Simulation summary

r2SCAN gives CoPtCuGa [F-43m] a mean Bader basin volume V_Bader of Co of 11.5 Å^3, a mean Bader basin volume V_Bader of Pt of 19.0 Å^3, a mean Bader basin volume V_Bader of Cu of 10.7 Å^3 and a mean Bader basin volume V_Bader of Ga of 11.2 Å^3.

r2SCAN+SOC predicts that Cd2Ge2As3P [C2] has a spin-orbit split-off energy of 0.26 eV, a valence-band spin splitting of 7 meV, a valence-band spin-splitting coefficient α of 0.48 eV Å, an energy separation of the spin-split conduction bands of 0.00 meV and a conduction band spin splitting parameter αc of 0.37 eV Å.

r2SCAN predicts that YScTeS [R3m] has an elastic tensor component C11 of 136 GPa, an elastic tensor component C12 of 39.9 GPa, an elastic tensor component C13 of 55.3 GPa, an elastic tensor component C33 of 162 GPa, an elastic tensor component C44 of 57.5 GPa and an elastic tensor component C14 of -10.9 GPa.

HSE06 gives NaFeNbSe3 [P2_1/m] a computed band gap of 0.8 eV.